Formula	System	Functional	Shortest Cr–H interatomic distance [angstrom]	Angle between two Cr–H bonds [deg]
gaseous CrH2⁺	sextet, rearranged, cation of: chromium dihydride	ωB97X-D3(BJ)	2.063	21